Computed values

At the PBEsol level, a neutral Ba-on-Sc antisite in Ba3Sc2TaO9 in P-3m1 (30-atom cell, from the pure elements) shows a formation energy E_f of 5.75 eV.

At the r2SCAN level, neutral antisite aluminum on the zinc sublattice in ZnVAlO4 (zinc vanadium aluminum oxide) in Imma (28-atom cell, from the pure elements) shows a formation energy E_f of -2.67 eV.

According to HSE06+D3(BJ), a neutral Se vacancy (site 3 of 10) in Ta2TiPt2Se10 in P1 (30-atom cell, from the pure elements) (remark: doubtful: it includes the strain energy of another functional's geometry) has a formation energy E_f of 2.22 eV.

At the r2SCAN level, neutral antisite zirconium on the tantalum sublattice (site 3 of 5) in Zr3Ta5C8 (zirconium tantalum carbide) in Cm (48-atom cell, from the pure elements) shows a formation energy E_f of -0.63 eV.

At the r²SCAN+D3(BJ) level, a neutral O interstitial in TiMo3S8 in Pmm2 (24-atom cell, from the pure elements) shows a formation energy E_f of -0.26 eV.

According to r2SCAN, neutral antisite tellurium on the gallium sublattice in ordered In0.6Ga0.4Te in C2/m (30-atom cell, from the pure elements) has a formation energy E_f of 0.88 eV.

According to MACE-MPA-0 (machine-learned potential), neutral antisite gallium on the copper sublattice (next to 7 Cu, 4 Ga and 1 Ge) in Cu4GaGe (copper gallium germanide) in C2/m (24-atom cell, from the pure elements) has a formation energy E_f of 0.34 eV.

According to PBEsol, a neutral As vacancy (site 1 of 3) in In4AlN2As3 in P1 (30-atom cell, from the pure elements) has a formation energy E_f of 0.61 eV.

At the PET-OMat-S (machine-learned potential) level, neutral antisite aluminum on the titanium sublattice in Ti2Cu3Al intermetallic in P6_3/mmc (36-atom cell, from the pure elements) shows a formation energy E_f of -0.22 eV.

According to PBEsol, a neutral missing phosphorus atom (next to 2 Ga and 2 In) in In4GaP3Sb2 in I-4m2 (30-atom cell, from the pure elements) has a formation energy E_f of 2.39 eV.

At the r2SCAN level, a neutral missing barium atom (next to 4 Cu and 12 Ga) in Ba2CuGa7 intermetallic in P4mm (30-atom cell, from the pure elements) shows a formation energy E_f of 3.54 eV.

At the SevenNet-0 (machine-learned potential) level, a neutral missing potassium atom (next to 4 K and 6 Tl) in KTl intermetallic in Cmce (24-atom cell, Tl-rich) shows a formation energy E_f of 0.20 eV.

At the PBEsol level, a neutral missing aluminum atom (14-fold site) in MnCo2Al3 intermetallic in P4/mmm (24-atom cell, from the pure elements) shows a formation energy E_f of 3.25 eV.

At the r2SCAN level, a neutral germanium interstitial in La2ScGe2 (lanthanum scandium germanide) in P4/mbm (30-atom cell, from the pure elements) shows a formation energy E_f of -0.57 eV.

At the SevenNet-0 (machine-learned potential) level, a neutral F interstitial in Sn6GeSi5 in Pm (24-atom cell, from the pure elements) shows a formation energy E_f of -2.21 eV.

At the optB88-vdW level, a neutral H interstitial in YRu2Zn2C in P4/mmm (24-atom cell, from the pure elements) (remark: doubtful: it includes the strain energy of another functional's geometry) shows a formation energy E_f of -0.05 eV.